Relaxed structures from a DFT study of tricarbonyl(2,3-dimethylbutadiene)ruthenium adsorbed on bare Co(0001)

They can include metastable forms and reference structures, such as a clean host or a free molecule. Learned potentials proposed many of the starting structures, and made any amorphous part.

A slab (C9Co112H10O3Ru, net moment 199.1 μB), relaxed in r2SCAN+rVV10 with the first 56 atoms held:
135
Lattice="13.0347 0 0 -6.5174 11.2884 0 0 0 27" pbc="T T F"
Co 3.724 0.537 5
Co 10.242 0.537 5
Co -0.466 1.344 5
Co 6.052 1.344 5
Co 1.862 2.15 5
Co 8.38 2.15 5
Co 4.19 2.957 5
Co 10.707 2.957 5
Co 0 3.763 5
Co 6.517 3.763 5
Co 2.328 4.569 5
Co 8.845 4.569 5
Co -1.862 5.375 5
Co 4.655 5.375 5
Co 0.466 6.182 5
Co 6.983 6.182 5
Co -3.724 6.988 5
Co 2.793 6.988 5
Co -1.397 7.794 5
Co 5.121 7.794 5
Co 0.931 8.601 5
Co 7.448 8.601 5
Co -3.259 9.407 5
Co 3.259 9.407 5
Co -0.931 10.213 5
Co 5.586 10.213 5
Co -5.121 11.02 5
Co 1.397 11.02 5
Co 5.121 0.269 7.001
Co 11.638 0.269 7.001
Co 0.931 1.075 7.001
Co 7.448 1.075 7.001
Co 3.259 1.881 7.001
Co 9.776 1.881 7.001
Co -0.931 2.688 7.001
Co 5.586 2.688 7.001
Co 1.397 3.494 7.001
Co 7.914 3.494 7.001
Co 3.724 4.3 7.001
Co 10.242 4.3 7.001
Co -0.466 5.107 7.001
Co 6.052 5.107 7.001
Co 1.862 5.913 7.001
Co 8.38 5.913 7.001
Co -2.328 6.719 7.001
Co 4.19 6.719 7.001
Co 0 7.526 7.001
Co 6.517 7.526 7.001
Co -4.19 8.332 7.001
Co 2.328 8.332 7.001
Co -1.862 9.138 7.001
Co 4.655 9.138 7.001
Co 0.466 9.945 7.001
Co 6.983 9.945 7.001
Co -3.724 10.751 7.001
Co 2.793 10.751 7.001
Co 8.389 2.159 9.047
Co -1.395 7.792 9.037
Co 5.116 7.801 9.044
Co 3.269 9.421 9.047
Co 3.715 0.528 9.075
Co 10.252 0.553 9.05
Co 6.054 1.349 9.053
Co -0.459 1.358 9.054
Co 1.86 2.161 9.052
Co 4.187 2.959 9.056
Co 10.712 2.977 9.055
Co -0.001 3.78 9.061
Co 6.515 3.765 9.055
Co 2.33 4.575 9.06
Co 8.844 4.588 9.064
Co -1.865 5.408 9.08
Co 4.652 5.381 9.055
Co 0.472 6.19 9.052
Co 6.994 6.183 9.057
Co -3.717 6.997 9.124
Co 2.791 6.997 9.051
Co 0.934 8.625 9.058
Co 7.455 8.613 9.079
Co -3.263 9.407 9.089
Co -0.907 10.219 9.058
Co 5.608 10.223 9.065
Co -5.1 11.018 9.114
Co 1.403 11.025 9.069
Co 0.025 7.51 10.95
Co 6.469 7.505 10.945
Co 5.112 0.307 10.972
Co 11.639 0.301 10.967
Co 0.942 1.116 10.982
Co 7.464 1.101 10.965
Co 3.255 1.87 10.979
Co 9.781 1.896 10.978
Co -0.927 2.71 10.983
Co 5.574 2.687 10.978
Co 1.4 3.507 10.985
Co 7.907 3.485 10.964
Co 3.715 4.298 10.985
Co 10.262 4.312 10.97
Co -0.476 5.122 10.991
Co 6.022 5.09 10.968
Co 1.864 5.915 10.982
Co 8.336 5.872 11.042
Co 4.175 6.712 10.977
Co 2.341 8.333 10.963
Co -1.794 9.136 10.956
Co 4.641 9.142 10.964
Co 2.819 10.767 10.97
Co -4.259 8.326 11.111
Co 0.529 9.971 11.064
Co 6.939 9.967 11.053
Co -2.327 6.77 11.164
Co -3.706 10.724 11.169
C -3.665 6.948 12.562
C -1.134 9.613 12.642
C -4.658 9.719 12.579
O 8.644 6.126 13.114
O -0.129 10.079 13.134
Ru -2.878 8.803 13.232
O -5.698 10.013 13.157
H -1.165 6.92 14.524
C -1.597 7.89 14.749
H -3.397 11.191 14.675
C -2.843 10.271 14.828
H -0.875 8.645 15.039
H -1.806 10.418 15.11
C -2.916 7.896 15.299
C -3.582 9.152 15.335
H -3.09 5.761 15.375
H 7.378 8.536 15.437
H 8.405 6.601 15.594
H -5.386 10.263 15.661
C -3.563 6.646 15.798
C -4.978 9.276 15.861
H -3.425 6.613 16.885
H -4.957 9.125 16.945
